Calculated properties

(10-1)-oriented monoclinic Bi₄Sb₃Te surface [Pm], top layer Bi, then BiSb₂ and, on the other side, top layer SbTe, then 2 Bi by r²SCAN+rVV10 → average surface energy 0.37 J m-2, azimuthally averaged mean surface stress (tensile > 0) 0.2 N/m
(0001)-oriented trigonal AgIrSbO₆ surface [P-31c], top layer Ag, then 3 O and, on the other side, top layer 3 O, then IrSb by r²SCAN → average surface energy 0.50 J m-2, azimuthally averaged mean surface stress (tensile > 0) -1.0 N/m
orthorhombic Y₄PtGa₃ intermetallic [Imm2], (001) face, top layer Y, then Pt and, on the other side, top layer Y, then Ga by r²SCAN → average surface energy 0.94 J m-2, azimuthally averaged mean surface stress (tensile > 0) 1.1 N/m
tetragonal Nb₂RuPdSn₂ intermetallic [I-42d], (001) face, top layer RuPd, then Nb₂Sn₂ and, on the other side, top layer Nb₂Sn₂, then RuPd by r²SCAN → average surface energy 2.06 J m-2, azimuthally averaged mean surface stress (tensile > 0) 1.7 N/m
(100)-oriented cubic calcium indium oxide Ca₆In₂O surface [Fm-3m], top layer Ca, then 2 In and, on the other side, top layer Ca₄O, then Ca by r²SCAN → average surface energy 0.67 J m-2, azimuthally averaged mean surface stress (tensile > 0) -0.1 N/m
(01-1)-oriented triclinic cobalt manganese vanadium oxide CoMnV₄O₁₂ surface [P1], top layer 2 O, then MnV₂O₂ and, on the other side, top layer 2 O, then CoV₂ by r²SCAN+U → average surface energy 0.51 J m-2, E − E_VBM of occupied surface states 0.12 eV, azimuthally averaged mean surface stress (tensile > 0) -0.8 N/m
(100)-oriented eta-Ti₃NiAl₂O surface, top layer a half layer of Ti, then Ti by r²SCAN → average surface energy 2.41 J m-2, azimuthally averaged mean surface stress (tensile > 0) 0.5 N/m
YMgCu4 [F-43m], (111) surface, ending in 3 Cu over Mg and, on the other side, ending in Y over Cu by r²SCAN → average surface energy 1.46 J m-2, azimuthally averaged mean surface stress (tensile > 0) 1.0 N/m
(114)-oriented tetragonal Cu₃SiO₄ surface [I-42m], top layer a half layer of Cu, then CuSiO and, on the other side, top layer a half layer of Cu, then 2 O by r²SCAN → average surface energy 0.84 J m-2, azimuthally averaged mean surface stress (tensile > 0) 0.4 N/m
hexagonal Ni₃Cu intermetallic [P-6m2], (10-10) face, top layer Ni, then 2 Ni and, on the other side, top layer Cu, then 2 Ni by r²SCAN → average surface energy 2.06 J m-2, azimuthally averaged mean surface stress (tensile > 0) 1.7 N/m
tetragonal Ba₂Pd₄In₃Sn intermetallic [P-4m2], (100) face, top layer BaPd₂InSn, then BaPd₂In₂ and, on the other side, top layer BaPd₂In₂, then BaPd₂InSn by r²SCAN → average surface energy 0.77 J m-2, azimuthally averaged mean surface stress (tensile > 0) 0.7 N/m
(10-11)-oriented hexagonal Zr₅Sb₃P surface [P6₃/mcm], top layer ZrSb, then ZrSb and Zr and, on the other side, top layer Zr₂P, then ZrSb by r²SCAN → average surface energy 1.19 J m-2, azimuthally averaged mean surface stress (tensile > 0) 1.6 N/m